Calculated properties

Task: estimate the hybrid DFT (HSE06) result for a (11$\bar{2}$0)-oriented rhombohedral AlCuSe$_2$ surface (R3m) (11.9 Å thick film) (remark: doubtful: it includes the strain energy of another functional's geometry).
Answer: surface energy 0.21 J/m2

Q: What does DFT (PBEsol) give for a (1 0 1)-oriented tetragonal PdSn$_4$ surface (P4/nbm) (8.5 Å thick film)?
A: The work function is 4.23 eV.

Q: What does BEEF-vdW give for S substituting for Te (site 3 of 4) in Zn2SeTe (P3m1) (1 in 12) (remark: doubtful: it includes the strain energy of another functional's geometry)?
A: The substitution energy is -0.77 eV.

Task: estimate the DFT (r2SCAN) result for a neutral Ru vacancy (6-fold site) in La8Ru3Pt2 (P-1) (26-atom cell).
Answer: mean outward shift of the defect site's first shell of neighbours 0.043 Å and largest shift of a host atom 0.269 Å

Q: What does GAM give for an Y-on-Zr substitution in orthorhombic O$_3$PbZr (Imma) (1-in-6 replacement) (remark: doubtful: it includes the strain energy of another functional's geometry)?
A: The substitution energy is 1.93 eV.

Task: estimate the DFT (r2SCAN) result for LaCu4P3 (P4/mmm).
Answer: density of states within about 0.4 eV of the Fermi level 0.348 states/eV per atom

Task: estimate the PET-OMat-S (machine-learned potential) result for LaYZn4Ga4 (Cmmm).
Answer: bulk modulus 72 GPa

Q: What does SevenNet-0 (machine-learned potential) give for tetragonal NiPd$_2$Zn$_3$ (P4/mmm) (remark: doubtful: it relaxed to a cell whose proportions differ from the given one's by over 8%)?
A: The shear modulus (Hill average) is 22.37 GPa, the Young's modulus (Hill average) is 63.61 GPa, the elastic constant C11 is 147.5 GPa, the elastic constant C12 is 130.0 GPa, the elastic constant C13 is 131.3 GPa and the elastic constant C33 is 139.8 GPa.

Q: What does hybrid DFT (HSE06) give for a (0 1 0)-oriented monoclinic Ag$_5$SeTe$_2$ surface (C2/c) (13.4 Å thick film)?
A: The work function is 5.50 eV.

Task: estimate the HSE12s result for hexagonal Mo$_3$Te$_8$Ti (P$\bar{6}$m2).
Answer: density of states within about 0.4 eV of the Fermi level 0.121 states/eV per atom

Task: estimate the DFT-LDA result for a Pb-on-Y substitution in orthorhombic AlN$_2$Y (Pna2$_1$) (1-in-8 replacement).
Answer: net spin moment of the cell 0.921 μB and largest spin moment on one atom 0.163 μB

Task: estimate the DFT (r2SCAN) result for the (110) surface of VMn5Ga4 (P4/mmm) (8.0 Å film) (remark: doubtful).
Answer: work function 4.72 eV

Q: What does HSEsol give for orthorhombic La$_3$Mn$_4$Sn$_4$ (Immm) (remark: not the ground state)?
A: The magnetic moment is 1.55 μB/atom.

Task: estimate the optPBE-vdW result for the neutral Cu vacancy (8-fold site) in tetragonal Cu$_5$In$_2$Ti (P4/mmm) (32-site supercell, all Δμ = 0 relative to the elemental phases) (remark: doubtful: it includes the strain energy of another functional's geometry).
Answer: formation energy 0.27 eV

Q: What does HSE06+D3(BJ) give for a Pb-on-In substitution (site 1 of 4) in monoclinic Ga$_4$In$_4$Se$_7$Te (Pm) (dopant: Pb, 25%)?
A: The calculated widest gap near the Fermi level is 0.399 eV and the calculated gap between filled and empty levels is 0.000 eV.

Task: estimate the DFT (PBEsol) result for the neutral Sc vacancy in cubic CSc$_3$Si (Pm$\bar{3}$m) (supercell of 40 atoms).
Answer: density of states within about 0.4 eV of the Fermi level 0.372 states/eV per atom

Q: What does DFT (PBEsol) give for monoclinic C$_5$Nb$_4$V (C2/m)?
A: The density of states within about 0.2 eV of the Fermi level is 0.392 states/eV per atom, the shear modulus (Hill average) is 210.6 GPa, the Young's modulus (Hill average) is 516.1 GPa, the Poisson's ratio (Hill average) is 0.225, the longitudinal speed of sound in a polycrystal is 8.867 km/s and the transverse speed of sound in a polycrystal is 5.281 km/s.

Task: estimate the MS-B86bl result for a P-on-Te substitution in orthorhombic CdS$_2$TeZn$_2$ (Imm2) (1-in-5 replacement).
Answer: net spin moment of the cell 1 μB and largest spin moment on one atom 0.212 μB

Q: What does HSEsol give for a (1 0 0)-oriented tetragonal CaLa$_2$N$_4$Th surface (I4/mmm) (10.2 Å thick film)?
A: The calculated smallest direct gap is 1.899 eV.

Task: estimate the DFT (PBEsol) result for a (1 0 0)-oriented orthorhombic BaMgO$_5$Y$_2$ surface (Immm) (5.6 Å thick film).
Answer: surface energy 1.36 J/m2

Q: What does SevenNet-l3i5 (machine-learned potential) give for tetragonal BaMnP$_2$Ru (I$\bar{4}$m2)?
A: The formation energy is -0.81 eV/atom.

Task: estimate the hybrid DFT (HSE06) result for monoclinic Ag$_{12}$Au$_2$In$_5$ (C2/m) (remark: doubtful: it includes the strain energy of another functional's geometry).
Answer: formation energy -0.02 eV/atom

Q: What does hybrid DFT (HSE06) give for a neutral Zn interstitial in monoclinic SeTe$_7$Zn$_8$ (Cm) (32-site supercell, all Δμ = 0 relative to the elemental phases) (remark: doubtful: it includes the strain energy of another functional's geometry)?
A: The formation energy is 2.16 eV.

Q: What does HISS give for a (10$\bar{1}$0)-oriented hexagonal AlAs$_3$In$_2$ surface (P6$_3$mc) (3.6 Å thick film)?
A: The calculated band gap is 2.57 eV.

Q: What does DFT (PBEsol) give for monoclinic MoO$_8$WZr (Cc)?
A: The onset of strong absorption (10 per μm) is 3.361 eV, the reflectance at 589 nm is 19.51 %, the refractive index at 589 nm is 2.582, the extinction coefficient at 589 nm is 0.000 and the refractive index at 193 nm is 2.062.

Q: What does PET-OMat-S (machine-learned potential) give for an Al-on-Zn substitution in tetragonal Ni$_2$VZn (P4/mmm) (1-in-8 replacement)?
A: The substitution energy is -0.71 eV.

Task: estimate the DFT-LDA result for Hf substituting for Pu in PuRu2Si2 (I4/mmm) (1 in 5) (remark: doubtful: it includes the strain energy of another functional's geometry).
Answer: substitution energy -0.10 eV

Task: estimate the PBEsol+D3 result for a neutral Zn vacancy in a sheet of PbZnTe2 (36-atom cell).
Answer: largest spin moment on one atom 0.000 μB

Q: What does hybrid DFT (HSE06) give for a thin film exposing the (101) face of Au$_2$NiZn$_3$ (about 9 Å thick, orientation given in the ordered crystal's axes, with palladium in place of the outermost gold) (remark: doubtful)?
A: The density of states within about 0.2 eV of the Fermi level is 0.261 states/eV per atom.

Q: What does hybrid DFT (HSE06) give for tetragonal AuPdSi$_2$Sr (I$\bar{4}$m2) (remark: doubtful: it includes the strain energy of another functional's geometry)?
A: The formation energy is -0.64 eV/atom.

Q: What does DFT (r2SCAN) give for a neutral H interstitial in Y5SbBi4 (Immm) (30-atom cell)?
A: The largest shift of a host atom is 0.308 Å.

Task: estimate the hybrid DFT (HSE06) result for a neutral Mg-on-Ir antisite (6-fold site) in MgIr2 (P63/mmc) (36-atom cell, Ir-rich) (remark: doubtful: it includes the strain energy of another functional's geometry).
Answer: formation energy 1.13 eV